Computed values

With SCAN, we obtain for cubic TaMnFeSn (F-43m, no. 216) a formation energy of -0.03 eV/atom.

Calculations on tetragonal PbGe₃ (I-42d, no. 122) with DFT-r2SCAN yield a formation energy of 0.14 eV/atom.

With DFT-PBEsol, we obtain for Sr2CaS3 (P-3m1) a formation energy of -2.21 eV/atom.

Calculations on rhombohedral NaAgF₆ (R-3, no. 148) with PET-MAD-S 1.6 (machine-learned potential) yield a formation energy of -1.39 eV/atom.